DFT results

CaMg2I6 in C2/m, #12; r2SCAN+rVV10; formation energy: -1.42 eV/atom
Rb3Tl3MgCl8 in R-3m; r2SCAN+rVV10; formation energy: -1.81 eV/atom
Zr2AlSe in Cmcm, #63; r²SCAN; formation energy: -1.03 eV/atom
Y4P2SeS in P2/m, #10; r²SCAN; formation energy: -2.09 eV/atom
Sr3Ca5Mn7TiO24 in Cm; r2SCAN+U; formation energy: -2.63 eV/atom
Ti6IrPt in Pm-3, #200; r²SCAN; formation energy: -0.66 eV/atom
SrCaI2Br2 in C2/m; r2SCAN+rVV10; formation energy: -2.10 eV/atom
alpha-VTeO4 in P21/c, #14; r2SCAN+U+rVV10; formation energy: -1.82 eV/atom
BaCa2Mg2In2 in R-3m; r²SCAN; formation energy: -0.38 eV/atom
MoPt12Ga3 in P4/mmm, #123; r²SCAN; formation energy: -0.42 eV/atom
HgMnPoO6 in P312, #149; r²SCAN; formation energy: -1.02 eV/atom
La2PdZnAs2O2 in P-4m2, #115; r²SCAN; formation energy: -2.03 eV/atom